Calculated properties

* β-Si3N4(0001) with 6.0 OH and 6.0 NH per nm², reaction O-H* + Ru(PhEt)(Et-chd) → O-Ru(Et-chd)(PhEt·H)* (Ru(PhEt)(Et-chd) = (1-ethyl-1,4-cyclohexadiene)(ethylbenzene)ruthenium), 1.50 nm² cell: r2SCAN+rVV10 (remark: the slab has a lower form) length of the new H-C bond in the product 1.09 Å, length of the new Ru-O bond in the product 2.30 Å